Computed values

| Formula | Space group | Case | Theory | Remark | Result |
|---|---|---|---|---|---|
| PdSi | Pnma | antisite disorder, long-range order parameter 0.75, where 1 is ordered and 0 random | PBEsol | a cell changed shape, which a film might not allow | atomic RMSD from ideal lattice sites 0.39 angstrom; largest principal strain against the perfect crystal at equal volume (in any cell, uncertain by up to 2 points) 4.8 % |
| tungsten silicide WSi2 | No. 139 | N atoms randomly occupying interstitial sites, N_defects/N_sites = 5.8/100 | PBEsol | - | atomic RMSD from ideal lattice sites 0.13 angstrom; largest principal strain against the perfect crystal at equal volume (in any cell, uncertain by up to 2 points) 1.3 %; average number of Si neighbors per interstitial atom 2.3; average number of W neighbors per interstitial atom 1.9 |
| Mo3Al | Pm-3n | randomly placed Al vacancies, 6.2 per 100 lattice sites, or 25% of the Al sites | PBEsol | - | atomic RMSD from ideal lattice sites 0.06 angstrom; largest principal strain against the perfect crystal at equal volume (in any cell, uncertain by up to 2 points) 0.2 % |